| Crystal | Case | Functional | Remark | Nearest surface Ti distance from adsorbate Si [Å] | Shortest silicon-silicon bond from adsorbate to surface [Å] | Longest iodine-silicon bond length in the adsorbate [Å] | Adsorbate Si–H bond length [Å] |
|---|---|---|---|---|---|---|---|
| SiHI2 on the Si-terminated (111) facet of TiSi2 (C54 structure) after preadsorption of 4.4 CH3CH(CH3)O per nm² | 1.36 nm² cell | rev-vdW-DF2 | the surface itself rearranges; the layer rearranges into a higher form than its reference, and a lower one may exist; the layer has a lower arrangement that the search missed; the search may have missed a lower arrangement of the layer | 2.58 | 2.62 | 2.60 | 1.50 |